(001)-oriented polar orthorhombic Hf$_{0.5}$Zr$_{0.5}$O$_2$ (space group Pca2_1) between short-circuited zirconium-terminated ZrB$_2$(0001) electrodes, 8 cation planes thick, ordered alloy, AlB2-type ZrB2 strained to fit the film, abrupt single-domain model, polarization counted from cubic fluorite, planes counted from the interface that the polarization points away from by r2SCAN+rVV10 (remark: not checked against measurements; the film became distorted at an interface) => density of states at the Fermi level in cation plane 1 0.093 per eV per cation, density of states at the Fermi level in cation plane 2 0.0078 per eV per cation, density of states at the Fermi level in cation plane 3 0.00073 per eV per cation, density of states at the Fermi level in cation plane 4 0.00044 per eV per cation, density of states at the Fermi level in cation plane 5 0.0022 per eV per cation, density of states at the Fermi level in cation plane 6 0.033 per eV per cation
the gas-phase dissociative ionization e⁻ + TiCl4(OH2) → TiCl4⁺ + H2O + 2 e⁻ by r2SCAN-D4//ωB97X-D3(BJ) (remark: not checked against measurements) => thermochemical threshold energy at 0 K 11.43 eV
hydroxylated α-cristobalite SiO$_2$(101) (single silanols, 4.9 OH/nm²), reaction O-SiHCl2* + NH2 → O-SiCl2* + NH3 (hydrogen abstraction by a radical; following O-H* + SiHCl3 → O-SiHCl2* + HCl; the grafted Si is bonded to one O of the surface), 1.63 nm² cell by transition-state theory on RPBE//r2SCAN+rVV10 (remark: not checked against measurements; depends by tenths of an eV on whether the radical is hydrogen-bonded; depends on whether the radical takes a hydrogen bond) => log10 of the rate of crossing the barrier in s⁻¹ (from the gas at 1 Torr, per free site, 100 °C) 2.4, log10 of the rate of crossing the barrier in s⁻¹ (from the gas at 1 Torr, per free site, 200 °C) 2.7, log10 of the rate of crossing the barrier in s⁻¹ (from the gas at 1 Torr, per free site, 300 °C) 3.0, log10 of the rate of crossing the barrier in s⁻¹ (from the gas at 1 Torr, per free site, 400 °C) 3.1
solid Pd(C12H28NP2Te2)2 (C12H28NP2Te2 has SMILES CC(C)P(=[Te])(N=P([Te-])(C(C)C)C(C)C)C(C)C), molecular crystal, space group P-1, 1 formula unit per primitive cell by r2SCAN+rVV10//rev-vdW-DF2 (remark: the same calculation in rev-vdW-DF2 missed its lab check on differences between like compounds) => static sublimation energy (no vibrations) 224.3 kJ/mol, sublimation enthalpy at 298 K (estimated as the static energy minus 2RT) 219.4 kJ/mol